the gas-phase reaction TeHEt → Te + C2H6 / transition-state theory on ωB97M(2)//PBE0-D3(BJ) (remark: not checked against measurements; the products need a change of spin) / log10 of the first-order rate coefficient at the high-pressure limit, in s⁻¹, at 200 °C: -4.9 / log10 of the first-order rate coefficient at the high-pressure limit, in s⁻¹, at 300 °C: -1.8 / log10 of the first-order rate coefficient at the high-pressure limit, in s⁻¹, at 400 °C: 0.4
gas-phase reaction SiF3(NiPr2) → SiF3(NHiPr) + propene / transition-state theory on CCSD(T)//PBE0-D3(BJ) (remark: not checked against measurements) / log10 of the first-order rate coefficient at the high-pressure limit, in s⁻¹, at 200 °C: -19.2 / log10 of the first-order rate coefficient at the high-pressure limit, in s⁻¹, at 300 °C: -13.4 / log10 of the first-order rate coefficient at the high-pressure limit, in s⁻¹, at 400 °C: -9.4
gas-phase reaction SnH3(NHMe) → SnH2 + MeNH2 / transition-state theory on CCSD(T)//PBE0-D3(BJ) (remark: not checked against measurements) / log10 of the first-order rate coefficient at the high-pressure limit, in s⁻¹, at 200 °C: -8.2 / log10 of the first-order rate coefficient at the high-pressure limit, in s⁻¹, at 300 °C: -4.5 / log10 of the first-order rate coefficient at the high-pressure limit, in s⁻¹, at 400 °C: -1.8
gas-phase reaction InH2(NHMe) → InH3 + HN=CH2 / transition-state theory on CCSD(T)//PBE0-D3(BJ) (remark: not checked against measurements) / log10 of the first-order rate coefficient at the high-pressure limit, in s⁻¹, at 200 °C: -3.4 / log10 of the first-order rate coefficient at the high-pressure limit, in s⁻¹, at 300 °C: -0.5 / log10 of the first-order rate coefficient at the high-pressure limit, in s⁻¹, at 400 °C: 1.5
gas-phase reaction Ti(iPr)Cl3 → TiHCl3 + propene / transition-state theory on r²SCAN-D4//PBE0-D3(BJ) (remark: not checked against measurements; the saddle lies below the separated products) / log10 of the first-order rate coefficient at the high-pressure limit, in s⁻¹, at 200 °C: -2.3 / log10 of the first-order rate coefficient at the high-pressure limit, in s⁻¹, at 300 °C: 0.3 / log10 of the first-order rate coefficient at the high-pressure limit, in s⁻¹, at 400 °C: 2.2
gas-phase reaction S(NEt2)2 → S(NHEt)(NEt2) + C2H4 / transition-state theory on r²SCAN-D4//PBE0-D3(BJ) (remark: not checked against measurements) / log10 of the first-order rate coefficient at the high-pressure limit, in s⁻¹, at 200 °C: -15.8 / log10 of the first-order rate coefficient at the high-pressure limit, in s⁻¹, at 300 °C: -10.7 / log10 of the first-order rate coefficient at the high-pressure limit, in s⁻¹, at 400 °C: -7.1
gas-phase reaction Ge2H6 → GeH(GeH3) + H2 / transition-state theory on CCSD(T)//PBE0-D3(BJ) (remark: not checked against measurements) / log10 of the first-order rate coefficient at the high-pressure limit, in s⁻¹, at 200 °C: -6.7 / log10 of the first-order rate coefficient at the high-pressure limit, in s⁻¹, at 300 °C: -2.9 / log10 of the first-order rate coefficient at the high-pressure limit, in s⁻¹, at 400 °C: -0.3
gas-phase reaction Pb(OMe)4 → PbH(OMe)3 + HCHO / transition-state theory on CCSD(T)//PBE0-D3(BJ) (remark: not checked against measurements) / log10 of the first-order rate coefficient at the high-pressure limit, in s⁻¹, at 200 °C: -8.4 / log10 of the first-order rate coefficient at the high-pressure limit, in s⁻¹, at 300 °C: -4.6 / log10 of the first-order rate coefficient at the high-pressure limit, in s⁻¹, at 400 °C: -1.9
gas-phase reaction ZnCl(OiPr) → ZnHCl + Me2CO / transition-state theory on ωB97M-V//PBE0-D3(BJ) (remark: not checked against measurements) / log10 of the first-order rate coefficient at the high-pressure limit, in s⁻¹, at 200 °C: -1.7 / log10 of the first-order rate coefficient at the high-pressure limit, in s⁻¹, at 300 °C: 0.9 / log10 of the first-order rate coefficient at the high-pressure limit, in s⁻¹, at 400 °C: 2.8
gas-phase reaction GaCl2(NHtBu) → GaCl2(NH2) + Me2C=CH2 / transition-state theory on CCSD(T)//PBE0-D3(BJ) (remark: not checked against measurements) / log10 of the first-order rate coefficient at the high-pressure limit, in s⁻¹, at 200 °C: -19.4 / log10 of the first-order rate coefficient at the high-pressure limit, in s⁻¹, at 300 °C: -13.6 / log10 of the first-order rate coefficient at the high-pressure limit, in s⁻¹, at 400 °C: -9.5
gas-phase reaction Ti(MeCp)(OiPr)3 → Ti(MeCp)H(OiPr)2 + Me2CO / transition-state theory on ωB97M(2)//PBE0-D3(BJ) (remark: not checked against measurements) / log10 of the first-order rate coefficient at the high-pressure limit, in s⁻¹, at 200 °C: -10.4 / log10 of the first-order rate coefficient at the high-pressure limit, in s⁻¹, at 300 °C: -6.2 / log10 of the first-order rate coefficient at the high-pressure limit, in s⁻¹, at 400 °C: -3.3
the gas-phase reaction Si(NEtMe)(OMe)3 → Si(NHMe)(OMe)3 + C2H4 / transition-state theory on ωB97M-V//PBE0-D3(BJ) (remark: not checked against measurements) / log10 of the first-order rate coefficient at the high-pressure limit, in s⁻¹, at 200 °C: -18.9 / log10 of the first-order rate coefficient at the high-pressure limit, in s⁻¹, at 300 °C: -13.3 / log10 of the first-order rate coefficient at the high-pressure limit, in s⁻¹, at 400 °C: -9.3
gas-phase reaction AsH2(nPr) → AsH3 + propene / transition-state theory on PBE0-D3(BJ) (remark: not checked against measurements) / log10 of the first-order rate coefficient at the high-pressure limit, in s⁻¹, at 200 °C: -14.7 / log10 of the first-order rate coefficient at the high-pressure limit, in s⁻¹, at 300 °C: -9.7 / log10 of the first-order rate coefficient at the high-pressure limit, in s⁻¹, at 400 °C: -6.2
the gas-phase reaction GeH3Ph → GeH2 + C6H6 / transition-state theory on CCSD(T)//PBE0-D3(BJ) (remark: not checked against measurements) / log10 of the first-order rate coefficient at the high-pressure limit, in s⁻¹, at 200 °C: -13.1 / log10 of the first-order rate coefficient at the high-pressure limit, in s⁻¹, at 300 °C: -8.5 / log10 of the first-order rate coefficient at the high-pressure limit, in s⁻¹, at 400 °C: -5.2
gas-phase reaction SnMe3(NEtMe) → SnHMe3 + MeN=CHMe / transition-state theory on ωB97M-V//PBE0-D3(BJ) (remark: not checked against measurements) / log10 of the first-order rate coefficient at the high-pressure limit, in s⁻¹, at 200 °C: -14.1 / log10 of the first-order rate coefficient at the high-pressure limit, in s⁻¹, at 300 °C: -9.3 / log10 of the first-order rate coefficient at the high-pressure limit, in s⁻¹, at 400 °C: -5.9
gas-phase reaction SnMe3(iBu) → SnHMe3 + Me2C=CH2 / transition-state theory on r²SCAN-D4//PBE0-D3(BJ) (remark: not checked against measurements) / log10 of the first-order rate coefficient at the high-pressure limit, in s⁻¹, at 200 °C: -17.3 / log10 of the first-order rate coefficient at the high-pressure limit, in s⁻¹, at 300 °C: -12.0 / log10 of the first-order rate coefficient at the high-pressure limit, in s⁻¹, at 400 °C: -8.2